hydroxyl-covered monoclinic HfO₂(1̄11) with OH densities of 2.3 nm⁻² (terminal) and 2.3 nm⁻² (bridging), surface Hf atom (bonded to 6 O, and to Ru of the adsorbate; 1.6 Å below the adsorbate-free surface's top heavy atom) beside the adsorbed product of the step O-H* + Ru(EtCp)(dmpd) → O-Ru(EtCp)* + Hdmpd (dmpd = 2,4-dimethylpentadienyl), 0.76 nm⁻² coverage | HSE06 ΔSCF on r2SCAN+rVV10 geometries (remark: its lab check passed, but had no case like this; the product may have lower forms; less sure for a transition metal in a compound) | ΔBE(Hf 4f7/2) vs. the substrate peak -0.29 eV